DFT results

Calculations on InAu2ZnAl (P3m1) with HSE yield a volume of 19 Å³/atom.